First-principles data

Calculations on a neutral hydrogen self-interstitial in gamma-zirconium monohydride (cell size N_atoms = 32) with PBEsol yield a mean density of states in a window of roughly ±0.4 eV centred on EF of 0.530 states/eV per atom. Calculations on Co3Ni4Cu (space group No. 156) with PBEsol yield a mean density of states in a window of roughly ±0.4 eV centred on EF of 1.131 states/eV per atom, a spin polarization near the Fermi level of -66.65 % and a maximum site-projected spin moment of 1.684 μ_B.